Computed values

compound, system, method, remark, "Co 2p3/2 BE (vs. E_F, one-point calibration to experiment) [eV]"
bare Co(0001) slab, "surface Co atom (bonded to H and 9 Co, and to O of the adsorbate; 0.1 Å above the adsorbate-free surface's top heavy atom) beside the adsorbed product of the step OMe* → H2C=O* + H* (earlier: OMe is adsorbed alone), adsorbed at a surface density of 1.19 × 10¹⁴ per cm²", r2SCAN ΔSCF on r2SCAN+rVV10 geometries, "its calibration, in a metal, may not carry over; the product may have lower forms; about the mean of a spin-split line", 778.40